| compound | space group | case | theory | remark | result | observed |
|---|---|---|---|---|---|---|
| rhombohedral KBr (potassium bromide) | R-3m, No. 166 | barium replacing potassium, under -2.4% of biaxial strain in the (111) plane, 6.25% Ba | DFT (PBE) | - | lattice constant a 4.611 Å; lattice constant c 12.13 Å; mean distance from the doped site to its 6 nearest neighbours 3.290 Å; change in volume per atom 2.180 % | - |
| rock-salt lead(II) selenide(001) slab | Fm-3m, No. 225 | 15.3 Å film | SCAN | - | electron affinity 3.71 eV | PbSe (Fm-3m): electron affinity 4.2 eV |
| monoclinic Bi2Sb2S3Te3 | C2/m, No. 12 | free-standing 2D crystal, 2 layers | revTPSS | - | electron affinity 4.75 eV | - |
| Sn | I4/mmm | - | DFT (r2SCAN) | - | density 5.262 g/cm³; mean distance to the nearest neighbour 2.835 Å; lattice constant a 8.027 Å; lattice constant c 4.651 Å; mean distance from Sn to its 4 nearest neighbours 2.851 Å | Sn (body-centred tetragonal, I41/amd): density 7.28 g/cm³ |
| monoclinic yttrium tantalum niobium oxide (Y2TaNbO8) | C2, No. 5 | neutral antisite niobium on the yttrium sublattice (site 1 of 2), 24-atom cell | DFT (r2SCAN) | - | net spin moment of the cell 2 μB | - |
| monoclinic Al6P4SbAs(010) slab | Cm, No. 8 | 17.9 Å film | PET-MAD-S 1.6 (machine-learned potential) | - | surface energy 0.97 J/m2 | - |
| trigonal Cd3Zn3S5Se | P3m1, No. 156 | neutral sulfur monovacancy (site 3 of 5), 36-atom cell, from the pure elements | DFT (LDA) | doubtful: it includes the strain energy of another functional's geometry | defect formation energy 4.26 eV | - |
| Pb2SSe | R-3m | (11-20) surface, 8.6 Å film | DFT (LDA) | - | electron affinity 3.65 eV | - |